First-principles data

Compound; Symmetry; System; Functional; ⁷⁵As nuclear quadrupole coupling constant [MHz]; EFG asymmetry parameter η; Atomic spin population (Voronoi partitioning) [electrons]; Atomic s spin population ρs (PAW sphere) [electrons]; Site-projected net spin of p character (PAW sphere) [electrons]
zinc-blende GaAs; F-43m; interstitial Ti, charge +2, spin 1, about C3v symmetry, nucleus: As with 4 Ga at 2.48 to 2.52 Å and 1 Ti at 2.87 Å, 2.87 Å from the atom with the most spin, mean of 3 alike; HSE06; -28.0; 0.15; 0.055; 0.001; 0.022